Simulation summary

## RbLiPbSe2 in C2/m
HSE results
computed minimum direct band gap: 2.15 eV
computed E_gap with SO coupling: 1.88 eV
computed SOC-corrected minimum direct gap: 1.95 eV

## F2FeS6 in P-1, No. 2
HSE results
computed minimum direct band gap: 2.43 eV

## Cl8CsSn2Ti in P-1, No. 2
HSE results
computed minimum direct band gap: 2.92 eV
computed E_gap with SO coupling: 2.87 eV

## C16H28N2NiO10S4 in P-1, No. 2
HSE results
computed minimum direct band gap: 2.38 eV
computed E_gap with SO coupling: 2.29 eV

## CeGdAl2O6 in Imm2
HSE results
computed minimum direct band gap: 3.69 eV

## anti-K2NiF4-type Ca4OSb2
GW (G0W0@r²SCAN) results
computed minimum direct band gap: 2.37 eV
Z_VBM: 0.77
spectral weight of the quasiparticle peak at the CBM: 0.78
computed E_gap with SO coupling: 1.96 eV
computed SOC-corrected minimum direct gap: 2.20 eV

## F7Tl4V in C2/m, No. 12
HSE results
computed minimum direct band gap: 3.55 eV
computed E_gap with SO coupling: 3.50 eV

## Sr2YCo2GaO7 in Ima2
r²SCAN+U results
computed minimum direct band gap: 2.51 eV